Simulation summary

- an interstitial N2 molecule in amorphous In-Ga-Zn oxide (In:Ga:Zn = 5:1:6), at a site beside a void where it rests at charge 0 as an N2 molecule, with N bonded to no metal, and N bonded to Zn at 2.32 Å, Fermi level at the conduction band minimum, against N2 gas: DFT-HSE06 (remark: a learned potential made the glass; not checked against measurements; without dispersion; one site in one model) defect formation energy, q = 0 1.60 eV